First-principles data

| Crystal | Space group | Case | Theory | Remark | Result |
|---|---|---|---|---|---|
| Pt2GaSi | P21/m | neutral Si vacancy, 32-atom cell | r²SCAN+SOC | - | electronic density of states near the Fermi level (within about 0.4 eV) 0.289 states/eV per atom |
| Ga2Al3N3P2 | R3m, rhombohedral | Ge_Al (next to 1 N), 1 out of 12 | r²SCAN+D3(BJ)-ATM | - | electronic density of states near the Fermi level (within about 0.4 eV) 0.092 states/eV per atom |
| V2MnSn3Si3 | C2, monoclinic | - | PBEsol | - | electronic density of states near the Fermi level (within about 0.4 eV) 0.513 states/eV per atom; spin polarization P close to the Fermi level -19.58 %; maximum local spin moment 1.398 Bohr magnetons |
| MnGaSi | I4/mmm, tetragonal | Mn_Ga×, 30-atom supercell | r2SCAN | - | electronic density of states near the Fermi level (within about 0.4 eV) 0.507 states/eV per atom; spin polarization P close to the Fermi level -5.00 %; total spin moment per cell 4.827 Bohr magnetons; maximum local spin moment 3.933 Bohr magnetons |
| Fe2Co3Pd2 | C2/m | - | PBEsol | - | electronic density of states near the Fermi level (within about 0.4 eV) 1.049 states/eV per atom; spin polarization P close to the Fermi level -56.94 %; Hill shear modulus 76.34 GPa; Young's modulus (Voigt–Reuss–Hill average) 204.4 GPa; highest zone-center phonon frequency of the computed cell 254.8 cm-1; maximum local spin moment 2.716 Bohr magnetons |
| CuCo2Te4 | I41/amd, tetragonal | P_Te, 1 out of 16 | r2SCAN | - | electronic density of states near the Fermi level (within about 0.4 eV) 0.359 states/eV per atom |
| Cs5Hg19 | I4/m, tetragonal | - | LDA | - | electronic density of states near the Fermi level (within about 0.4 eV) 0.428 states/eV per atom |
| B6C | R-3m | Ga substituting for C, 1 in 8 | HSE06 | - | electronic density of states near the Fermi level (within about 0.4 eV) 0.046 states/eV per atom |
| Ni4BC | I422 | - | r2SCAN | - | electronic density of states near the Fermi level (within about 0.4 eV) 0.552 states/eV per atom; mixing energy relative to Ni2B and Ni2C in the I4/mcm structure 7.991 meV atom⁻¹ |
| PtNiAl3 | P3m1, trigonal | Pb_Pt (site 2 of 3), 1 out of 12 | r2SCAN | - | electronic density of states near the Fermi level (within about 0.4 eV) 0.210 states/eV per atom |
| V4AuC3 | P63/mmc, hexagonal | Ni_Au, 12.5% Ni doping | PBEsol | - | electronic density of states near the Fermi level (within about 0.4 eV) 0.567 states/eV per atom |
| Pd6Au5Al | Immm, orthorhombic | V_Au× (site 2 of 3), 24-atom supercell | PBEsol | doubtful: it relaxed to a cell whose proportions differ from the given one's by over 8% | electronic density of states near the Fermi level (within about 0.4 eV) 0.581 states/eV per atom |
| Ni2Au3CuSn6 | P-3m1 | neutral Cu-on-Sn antisite (site 2 of 3), 36-atom cell | r2SCAN | - | electronic density of states near the Fermi level (within about 0.4 eV) 0.384 states/eV per atom |
| La2Lu4IrTe2 | Amm2, orthorhombic | - | optPBE-vdW | - | electronic density of states near the Fermi level (within about 0.4 eV) 0.901 states/eV per atom |
| Y4PtIn3 | P4/mmm, tetragonal | Ag_Pt, 1 out of 4 | r2SCAN | - | electronic density of states near the Fermi level (within about 0.4 eV) 0.552 states/eV per atom |
| TlSe-type InGaSe2 | I4/mcm | neutral In vacancy, 32-atom cell | HSE06 | doubtful: a reported test of magnetic order or of stability may not show what is said of it | electronic density of states near the Fermi level (within about 0.4 eV) 0.201 states/eV per atom |
| MgLaPd4In2 | R-3m | Pb substituting for Mg, 1 in 4 | r2SCAN | - | electronic density of states near the Fermi level (within about 0.4 eV) 0.473 states/eV per atom |
| AgCu7 | Cmmm, orthorhombic | In_Ag, 1 out of 4 | BEEF-vdW | - | electronic density of states near the Fermi level (within about 0.4 eV) 0.290 states/eV per atom |
| Ta3NbS8 | R-3m, rhombohedral | - | rVV10 | - | electronic density of states near the Fermi level (within about 0.4 eV) 0.507 states/eV per atom; Hill shear modulus 22.00 GPa; Young's modulus (Voigt–Reuss–Hill average) 57.16 GPa; elastic tensor component C11 149.7 GPa; elastic tensor component C12 35.74 GPa; elastic tensor component C13 14.15 GPa |
| Mg5Sc3 | Cmmm, orthorhombic | V_Sc× (14-fold site), 32-atom supercell | r2SCAN | - | electronic density of states near the Fermi level (within about 0.4 eV) 0.824 states/eV per atom |
| GeBiTe3 | P21/m, monoclinic | Si_Bi, 12.5% Si doping | optB86b-vdW | - | electronic density of states near the Fermi level (within about 0.4 eV) 0.516 states/eV per atom |
| AuCu5Zn2 | Pbam | - | r²SCAN+rVV10 | - | electronic density of states near the Fermi level (within about 0.4 eV) 0.277 states/eV per atom |
| Fe2CoPt3 | Cmmm | - | r2SCAN | - | electronic density of states near the Fermi level (within about 0.4 eV) 0.636 states/eV per atom; spin polarization P close to the Fermi level -53.43 %; maximum local spin moment 3.366 Bohr magnetons |
| sudovikovite (PtSe2) | - | Hf_Pt, 1 out of 9 | vdW-DF-cx | - | electronic density of states near the Fermi level (within about 0.4 eV) 0.144 states/eV per atom |
| Fe2PtAl3 | P4/mmm, tetragonal | - | PBEsol | - | electronic density of states near the Fermi level (within about 0.4 eV) 0.772 states/eV per atom; spin polarization P close to the Fermi level -18.57 %; maximum local spin moment 0.209 Bohr magnetons |
| Co4PtNiAl2 | C2/m, monoclinic | - | HSE06 | - | electronic density of states near the Fermi level (within about 0.4 eV) 0.335 states/eV per atom; spin polarization P close to the Fermi level -22.06 %; maximum local spin moment 2.067 Bohr magnetons |
| Mg2TiSn | P4/mmm, tetragonal | N_i×, 32-atom supercell | OFR2 | - | electronic density of states near the Fermi level (within about 0.4 eV) 0.675 states/eV per atom |
| AgCu4Bi | F-43m, cubic | - | HSE06 | doubtful | electronic density of states near the Fermi level (within about 0.4 eV) 0.155 states/eV per atom |
| Hf5ZrC4N2 | P3m1 | P substituting for C (site 1 of 4), 1 in 16 | HSE06 | - | electronic density of states near the Fermi level (within about 0.4 eV) 0.145 states/eV per atom |
| Fe2CoPtB2 | Fmm2, orthorhombic | V_B×, 36-atom supercell | HSEsol | - | electronic density of states near the Fermi level (within about 0.4 eV) 0.279 states/eV per atom; spin polarization P close to the Fermi level -38.61 %; total spin moment per cell 43.65 Bohr magnetons; maximum local spin moment 3.062 Bohr magnetons |
| Ca2Pt4GaSn3 | P-4m2, tetragonal | - | PBEsol | - | electronic density of states near the Fermi level (within about 0.4 eV) 0.487 states/eV per atom |
| Ag5Cu3 | R-3m, rhombohedral | Pd_Ag (site 2 of 3), 1 out of 20 | BEEF-vdW | - | electronic density of states near the Fermi level (within about 0.4 eV) 0.284 states/eV per atom |